When a surface Hf atom (bonded to 6 O, and to O of the adsorbate; 1.8 Å below the adsorbate-free surface's top heavy atom) beside intact adsorbed COS on hydroxylated m-HfO2(-111) with terminal and bridging OH coverages of 2.3 and 2.3 nm⁻² (areal coverage of 0.76 per square nanometer) is calculated with r2SCAN+rVV10 (remark: at best metastable, as a reacted form is lower), the smallest bonded Hf–O distance is 2.03 Å, the maximum Hf–O bond length is 2.39 Å and the r(Hf_surf–O_ads) is 2.27 Å.